Calculated properties

| formula | symmetry | system | theory | remark | result |
|---|---|---|---|---|---|
| dissociation of Ta(CH₃)₃Cl₂* into Ta(CH₃)₃Cl* and Cl* on the Si-terminated TaSi₂(10-12) surface precovered with 11.8 Si atoms/nm² | - | surface cell area 1.53 nm² | optB88-vdW//rev-vdW-DF2 | the same calculation in rev-vdW-DF2 missed its lab check on clean surfaces' barriers; no saddle, as the path falls straight to the products; the top lies below the separated reactants or products | energy of the proposed path's top above the adsorbed reactant -0.01 eV; energy of the proposed path's top relative to the gas-phase reactant -0.89 eV |
| zinc-blende SiGe | - | O-P pair (Oᵢ–P_Ge), an ordered alloy, charge +1, Cs symmetry, local vibrational mode: the 3rd highest of 7, mainly a stretch of Si-P | r²SCAN | - | share of the mode's kinetic energy (on the defect's P) 0.47; share of the mode's kinetic energy (on a Si 2.29 Å from the defect's P) 0.32; share of the mode's kinetic energy (on a Si 1.60 Å from the defect's O) 0.10; share of the mode's kinetic energy (on a Si 2.37 Å from the defect's P, the higher in share of 2 such) 0.03; share of the mode's kinetic energy (on a Si 2.37 Å from the defect's P, the lower in share of 2 such) 0.03; angle of the motion from a ⟨110⟩ direction (for the defect's P) 11 degrees |
| solution-phase oxidation of the Si-Si linkage of Si(OH)₃-Si(SiH₃)(GeH₃)₂ (a molecular cluster representing SiGe) by HO₂⁻ in water | - | stepwise oxidation mechanism, 3 additional explicit waters, etchant concentration 1 mol/L | ωB97M-V/C-PCM//B3LYP-D4 | this method missed its lab check | Gibbs energy of the reactant complex relative to the separated reactants (25 °C) -18.7 kJ/mol; Gibbs energy of the first transition state relative to the separated reactants (Si-O forms and H transfer, 25 °C) 15.0 kJ/mol; Gibbs energy of the intermediate relative to the separated reactants (adduct, 25 °C) -9.6 kJ/mol; Gibbs energy of the second transition state relative to the separated reactants (Si-O forms, Si-Si breaks, O-O breaks and H transfer, 25 °C) 12.6 kJ/mol; Gibbs energy of the product complex relative to the separated reactants (25 °C) -533.6 kJ/mol |
| reactant complex of the gas-phase protolysis TiCp(OH)Cl2 + H2O → TiCp(OH)2Cl + HCl | - | S = 0 | r²SCAN-D4//ωB97X-D3(BJ) | not checked against measurements | enthalpy at 298 K relative to the separated reactants -35.2 kJ/mol |
| a-InGaZnO₄ (cooling rate 270 K/ps) | - | O atom (neighbours Zn at 1.96 Å (which has 4 O), In at 2.10 Å (6 O), Zn at 2.14 Å (4 O), In at 2.20 Å (6 O)), defect-free, melt-quenched sample 6, broadened by 1 eV, energy scale aligned to the experimental peak of ZnO | LAK with a full core hole on r²SCAN geometries | not checked against measurements; a learned potential made the glass | peak cross-section of the O K-edge absorption (1st of 2 peaks) 0.99 Mb; peak cross-section of the O K-edge absorption (2nd of 2 peaks) 0.98 Mb |
| 4H-SiC | - | Ti-Mg pair (TiSi–MgSi), 4H polytype, charge -1, spin 1/2, on the quasi-cubic site of Si and the quasi-cubic site of Si, about C1 symmetry, nucleus: Si with 4 C at 1.85 to 1.88 Å, 1.85 Å from the atom with the most spin | HSE | the isotropic part lacks core polarization | principal ²⁹Si hyperfine value (smallest in size) 29.0 MHz; principal ²⁹Si hyperfine value (middle in size) 30.1 MHz; principal ²⁹Si hyperfine value (largest in size) 31.7 MHz |
| Si₃H₈* → SiH₃SiH₂SiH₂* + H* step on Si-terminated CoSi₂(111) at an N,N'-diisopropylacetamidinate (iPr-amd) precoverage of 1.3 nm⁻² | - | 1.49 nm² cell, iPr-amd: N,N'-diisopropylacetamidinate | optB88-vdW//rev-vdW-DF2 | not checked against measurements | reaction energy (each species adsorbed separately) -0.74 eV |
| the reaction Mo(NH2)(PF3)2* → Mo(NH2)(PF3)* + PF3* on Mo/N-terminated β-Mo2N(001) | - | - | optB88-vdW//rev-vdW-DF2 | the same calculation in rev-vdW-DF2 missed its lab check; an earlier saddle may be higher; only an estimate, as no saddle converged | activation barrier from the adsorbed reactant 0.24 eV |
| fluorinated β-Ga₂O₃(010) with 11.6 F/nm² | - | ligand transfer F* + AlCl(CH3)2 → Cl* + AlF(CH3)2, which hands Cl to a top Ga atom (originally bonded to 3 F and 2 O; already with 2 Cl in place of as many F), 1.37 nm² surface cell | RPBE//r²SCAN+rVV10 | not checked against measurements; the surface is metastable, as it has a lower form | energy of the most strongly bound state found (relative to the separated reactants) -1.09 eV |
| pristine platinum (111) substrate | - | surface Pt atom (bonded to 11 Pt, and to Al of the adsorbate; 2.2 Å below the adsorbate-free surface's top heavy atom; one of 3 alike) beside the adsorbed product of the step AlMe2* → AlMe* + Me* (earlier: AlMe3 monomer dissociates at its bond to Me), adsorption density 0.94 nm⁻² | RPBE ΔSCF on r²SCAN+rVV10 geometries | its lab check passed, but had no case like this; one Me had left the Al atom beforehand, which the equation doesn't show; the program warned about the relaxation's electronic state; the product may have lower forms | core-level Pt 4f7/2 binding energy (from the Fermi level, calibrated to one measured line) 71.11 eV; core-level Pt 4f7/2 binding-energy shift (relative to the substrate's own line) 0.05 eV |
| conversion of adsorbed HCHO to adsorbed CH₂ plus adsorbed oxygen on Ru(0001) covered beforehand by 2.9 TMM per nm² | - | 1.02 nm² cell, tmm: trimethylenemethane | harmonic transition-state theory on optB88-vdW//rev-vdW-DF2 | the same calculation in rev-vdW-DF2 missed its lab check on clean surfaces' barriers | log10 of the forward rate constant in s⁻¹ (200 °C) 2.0; log10 of the forward rate constant in s⁻¹ (300 °C) 3.9; log10 of the forward rate constant in s⁻¹ (400 °C) 5.3; log10 of the backward rate constant in s⁻¹ (300 °C, per site at unit coverages) -3.6 |
| amorphous GeS2 | - | reaction S-S + NH3 → S-NH2 + H-S of one molecule with one S-S bond, at one 2.05 Å bond picked for a low transition state and for a low product, with the attacked S bonded to 1 S and 1 Ge, and the leaving S to 1 S and 1 Ge at an angle of 104° to the bond | transition-state theory on r²SCAN+rVV10 | not checked against measurements; a learned potential made the glass; other bonds change too; includes the molecule's move from another atom, where it may react more easily; no tunnelling or back reaction | log10 of the prefactor in s⁻¹ (including the zero-point term, 25 °C) 14.1; log10 of the rate constant in s⁻¹ (once the molecule is beside the bond, 400 °C) -1.9; log10 of the prefactor in s⁻¹ (including the zero-point term, 400 °C) 13.1; log10 of the rate constant in s⁻¹ (once the molecule is beside the bond, 900 °C) 4.2; log10 of the prefactor in s⁻¹ (including the zero-point term, 900 °C) 12.8 |
| diamond-cubic Ge | - | substitutional Sr dopant (SrGe), relaxed off-site Sr, interstitial–vacancy-like configuration, defect charge -2, excluding scattering by free electrons and holes | r²SCAN + T-matrix and Boltzmann transport | this method missed its lab check on dopants that give free carriers; rough, as an atom is too loosely held to be harmonic | threshold defect concentration (lowering the lattice thermal conductivity at 300 K by 10%) 2.2e+18 cm⁻³; threshold defect concentration (lowering the lattice thermal conductivity at 300 K by 50%) 4.1e+19 cm⁻³ |
| gaseous Ru(NH2)(hfac)(CO)2 | - | name: amidodicarbonyl(hexafluoroacetylacetonato)ruthenium | G0W0@ωB97X-D3(BJ)//ωB97X-D3(BJ) | not checked against measurements | binding energy of occupied level 19 (counted from the highest, with levels of like energy grouped) 17.5 eV; binding energy of occupied level 20 (counted from the highest, with levels of like energy grouped) 18.5 eV; binding energy of occupied level 21 (counted from the highest, with levels of like energy grouped) 18.6 eV; binding energy of occupied level 22 (counted from the highest, with levels of like energy grouped) 19.4 eV; binding energy of occupied level 23 (counted from the highest, with levels of like energy grouped) 19.8 eV; binding energy of occupied level 24 (counted from the highest, with levels of like energy grouped) 20.5 eV |
| monoclinic HfO2 | P21/c | W on Hf's site next to a vacancy of O, charge -1, spin 3/2, on the O site with 3 Hf at a mean 2.08 Å, about C1 symmetry, nucleus: O with 1 W at 2.13 Å and 3 Hf at 2.13 to 2.21 Å, 2.13 Å from the atom with the most spin | HSE | - | isotropic ¹⁷O hyperfine coupling a -2.26 MHz; axial ¹⁷O hyperfine coupling b (A∥ = a + 2b) 2.63 MHz; quadrupole coupling eQVzz/h of ¹⁷O -1.60 MHz; field-gradient asymmetry η 0.51; net spin on the atom (in its Voronoi cell) 0.136 electrons; net s spin on the atom (in its PAW sphere) 0.001 electrons |
| hydroxylated α-Al₂O₃(0001) surface bearing 15.3 bridging OH per nm² | - | reaction O-H* + SnMe4 → O-SnMe3* + CH4 (first ligand exchange), 1.37 nm² supercell | r²SCAN+rVV10 | this method missed its lab check on barriers | activation barrier (from the adsorbed state) 1.79 eV; transition-state energy (relative to the separated reactants) 1.28 eV; reverse barrier (from the adsorbed products) 2.44 eV; overall barrier (largest rise from any state to a later one, desorption included) 1.79 eV |
| ZrO₂ (polar orthorhombic, No. 29) doped with Ca and W on 3.12% and 3.12% of the cation sites respectively | - | zero stress, one Zr₃₀CaWO₆₄ SQS supercell, best unconstrained minimum-energy path found for switching 32 f.u. | GGA-PBEsol | not checked against measurements | switching barrier 21.1 meV per formula unit |
| the reaction Mo(N(CH3)2)4* → Mo(N(CH3)2)3* + N(CH3)2* on Mo(321) precovered with 7.2 C per nm² | - | 1.67 nm² cell | harmonic transition-state theory on RPBE//rev-vdW-DF2 | the surface itself rearranges | log10 of the backward rate constant in s⁻¹ (300 °C, per site at unit coverages) -12.7; log10 of the reaction probability per collision from the gas (300 °C, if the layer doesn't block it) 0.0 |
| aqueous-phase scission of the silicon–oxygen bond in Si(OSiH₃)F₂-OSiH₃ (a molecular model for SiO₂) by the HF₂⁻ ion | - | 1 extra explicit H2O, 1 M etchant, associative mechanism | ωB97M-V/C-PCM//B3LYP-D4 | this method missed its lab check; with so few waters the barrier may be far off | Gibbs energy barrier at 25 °C (largest rise from the reactants or any minimum reached first) 38.3 kJ/mol; log10 of the Eyring rate per bond in s⁻¹ (25 °C, 1 mol/L of etchant) 6.1 |
| a-In–Ga–Zn–O with cation ratio In:Ga:Zn = 1:3:2 | - | O atom (bonded to 3 Ga; 2.83 Å from the defect) at an O vacancy holding one H (charge -1; as H on metal; the missing O was bonded to 2 Ga and 1 Zn; nearest metals Ga at 1.5 Å, Ga at 1.7 Å, Zn at 2.3 Å, Ga at 3.2 Å and Ga at 3.3 Å) | HSE06 on r²SCAN geometries | such values missed their lab check; a learned potential made the glass; metals trap two of the electrons, and in HSE06 such forms are almost never as stable as charge +1 | quadrupole coupling C_Q of ¹⁷O 5.94 MHz |
| hydroxylated w-ZnO(0001) with a bridging OH coverage of 5.6 nm⁻² | - | Cl atom (in Cl4Ta; bonded to Ta, and to Zn of the surface) of reacted TaCl5 (split into Cl4Ta (on O and Zn) and Cl (on Zn)), adsorption density 0.92 nm⁻² | r²SCAN+rVV10 | the slab has an unscreened polarization field; other products may be lower | bond length Cl-Ta 2.68 Å; bond length Cl-Zn (to the surface) 2.32 Å; height above the adsorbate-free surface's top heavy atom 1.0 Å |
| reaction RuCl4* + Si* → RuCl3* + SiCl* on Ru/Si-terminated CsCl-type RuSi(110) precovered with 14.4 Si per nm² | - | surface cell area 0.97 nm² | harmonic transition-state theory on RPBE//rev-vdW-DF2 | the surface itself rearranges; an adsorbed state may be short-lived; only an estimate, as no saddle converged | log10 of the forward rate constant in s⁻¹ (200 °C, per site at unit coverages) -9.4; log10 of the forward rate constant in s⁻¹ (300 °C, per site at unit coverages) -5.2; log10 of the forward rate constant in s⁻¹ (400 °C, per site at unit coverages) -2.3 |
| NiCp(NO) adsorbed on Ni-terminated δ-Ni2Si(100) (axes b < a < c) precovered with 5.7 CH3 per nm² | - | surface cell area 1.05 nm² | rev-vdW-DF2 | the layer rearranges into a higher form than its reference, and a lower one may exist | net Bader charge on the adsorbate -0.33 e; work function change on adsorption 0.47 eV; highest harmonic wavenumber of the adsorbate 3149 cm-1 |
| CH3 adsorbed on Si-terminated NiSi2(111) precovered with 3.5 CH3 per nm² | - | surface cell area 1.15 nm² | optB88-vdW//rev-vdW-DF2 | the same calculation in rev-vdW-DF2 missed its lab check on clean surfaces | adsorption energy (negative if bound) -2.53 eV; change in adsorption energy from the clean surface (positive if weaker) 0.16 eV |
| AlSb | F-43m | Sb_Al at the Al core of the 30° Shockley partial dislocation, Burgers vector 1/6⟨112⟩, line along ⟨110⟩, glide plane (111), core structure: glide set, with its core atoms paired along the line, one defect per 17.5 Å of line | r²SCAN | not checked against measurements; includes the potential of a charged line, which depends on the cell | transition level above the bulk valence band (+2/+1, at the core) 0.64 eV |
| 6-atom Fe cluster on TiN(111) terminated by a complete O layer at the positions of the next N layer | - | lowest-energy 3D or upright configuration | r²SCAN+rVV10 | an idealized termination | shortest Fe-Fe distance within the cluster 2.32 Å; shortest distance to a surface O atom 1.94 Å; net Bader charge on the cluster 2.38 e; net Hirshfeld spin moment on the cluster 20.3 μB; adhesion energy against the free cluster frozen in this shape (positive if bound) 7.23 eV |
| adsorbed H atom on Ir(211) in the presence of preadsorbed ethylcyclopentadienyl (1.6 nm⁻²) | - | surface cell area 1.82 nm² | rev-vdW-DF2 | this method missed its lab check on clean surfaces | formation energy (against H2(g)) -0.77 eV |
| H-passivated Si(100)-2×1 surface made up of H–Si–Si–H dimers | - | band of the torsion of CH3 bonded to C (mixed with the skeletal bend at N bonded to two C and Hf; 2 modes per cell) at the reacting site after the step Si-H* + Hf(NEt2)4 → Si-Hf(NEt2)3* + HNEt2, cell area 1.2 nm² | GGA-PBEsol | not checked against measurements; the product may have lower forms; less sure, as it couples to atoms that were held; rough, from few k-points | infrared intensity (per cell, summed over both in-plane directions) 5.1 km/mol |
| SiCl₃I(a) → SiCl₂I(a) + Cl(a) on the Si-terminated (110) face of Mo₅Si₃ | - | - | rev-vdW-DF2 | this method missed its lab check; DFT didn't follow the whole path | activation barrier from the adsorbed reactant 0.17 eV; energy of the transition state relative to the gas-phase reactant -0.47 eV |
| a-In-Ga-O (cation ratio In:Ga = 3:1) | - | In atom (bonded to 4 O and 1 H; to 5 O without the defect; 1.97 Å from the defect) at an O vacancy holding one H (charge +1; as H on metal; the missing O was bonded to 3 In and 1 Ga; nearest metals In at 2.1 Å, In at 2.1 Å, Ga at 2.4 Å, In at 2.6 Å and In at 3.6 Å) | r²SCAN | not checked against measurements; a learned potential made the glass; without the cell's charged background, about 0.2 eV higher per unit of positive charge; with the core hole its sign may differ | initial-state In 1s binding-energy shift (relative to its element's mean in the defect-free film) 0.10 eV; initial-state In 1s binding-energy shift (relative to the same atom without the defect) 0.37 eV |
| hydroxylated α-cristobalite SiO₂(101) (single silanols, 4.9 OH/nm²) | - | band of the bend of OH bonded to Si (the higher in wavenumber of 2 such; one mode per cell) at the reacting site after the step O-HfI3* + NH3 → O-HfI2(NH2)* + HI (earlier: HfI4 binds at O-H and loses I as HI), cell area 1.6 nm² | rev-vdW-DF2 | not checked against measurements; the product may have lower forms | infrared intensity (per cell, field normal to the surface) 15 km/mol |
| one Sn atom on free-standing monolayer 1T-HfSe2 with two Se vacancies, one in each face and as close as they can be | - | where it lands | r²SCAN+rVV10 | the spin state depends on the k-mesh | Hirshfeld moment of Sn 0.87 μB; net spin moment 2 μB |